Calculated properties

[r2SCAN+rVV10 + harmonic transition-state theory on rescaled r2SCAN geometries and vibrations] NiSi (Pnma), Heᵢ migration, on the way He takes a site of Si and pushes that atom out, in the fastest direction, along [010] (remark: not checked against measurements; most of the impurity would be trapped at vacancies, so a measured diffusivity would be lower): base-10 logarithm of the diffusivity D (m²/s) at 100 °C = -17.8, base-10 logarithm of the diffusivity D (m²/s) at 400 °C = -12.5, base-10 logarithm of the diffusivity D (m²/s) at 800 °C = -9.9, diffusion activation energy Q (from the slope of the Arrhenius plot at 400 °C) = 0.89 eV, log10 of the diffusion pre-exponential factor D_0 (m²/s) at 400 °C = -5.8